| Compound | Symmetry | Method | Result |
|---|---|---|---|
| TiTa6C3S6 | C2/m | r2SCAN meta-GGA | states at the Fermi level per eV per atom of its element (Ti 3d) 1.75; states at the Fermi level per eV per atom of its element (Ta 5d) 0.39; states at the Fermi level per eV per atom of its element (C 2p) 0.061; states at the Fermi level per eV per atom of its element (S 3p) 0.10 |
| Na2CS3 (disodium trithiocarbonate) | C2/c | r2SCAN meta-GGA | nearest neighbours (C–S) 1.72 Å; nearest neighbours (Na–S) 2.85 Å |
| Mn4Zn9 | I-43m | r2SCAN meta-GGA | net moment 0.54 μB per atom |
| SrGa4O7 | Pmn21 | r2SCAN meta-GGA | bulk over shear modulus 1.49; longitudinal sound speed 3.87 km/s; transverse sound speed 2.30 km/s; mean sound speed 2.55 km/s; Debye temperature 313 K; minimum lattice thermal conductivity 0.81 W/(m K) |